Computed values

crystal	system	method	remark	formation energy of the added H (relative to H2 at 0 K, uncorrected) [eV]
ferroelectric o-phase (Pca21) Hf0.5Zr0.5O2 (001) layer between two grounded Ti-terminated TiN (111) contacts	8 cation planes thick, ordered alloy, rock-salt TiN strained to fit the film, abrupt single-domain model, polarization counted from cubic fluorite, polarized from bottom to top, with one added H atom between cation planes 7 and 8 from the bottom, one per 79 Å², neutral cell	PBEsol on r2SCAN+rVV10 geometries	not checked against measurements; the film became distorted at an interface	0.02